First-principles data

compound & space group & case & method & remark & lowest stable charge state q [e] \\
\hline
4H-carborundum & P6$_{3}$mc & point defect Mg$_\text{Si}$, at the 2a Wyckoff position with 4 C nearest neighbours, average distance 1.88 Å & DD-RSH-CAM & a lower state may be missing & -2 \\
zirconium oxide & P4$_{2}$/nmc & point defect Pt$_\text{Zr}$ & r2SCAN with HSE06 band edges & a further charge may be stable & -4 \\
2H-MoS2 & P63/mmc & Si on S's site & r2SCAN+rVV10 with HSE06 band edges & a further charge may be stable & -2 \\
h-boron nitride & - & point defect Y$_\text{B}$ & DD-RSH-CAM & - & -1 \\